First-principles data

Formula & Space group & Functional & Atomic volume [Å^3/atom] \\
\hline
monoclinic K$_{3}$AgZn$_{2}$Se$_{4}$ & Cm, #8 & PET-MAD-S 1.6 (machine-learned potential) & 27.4 \\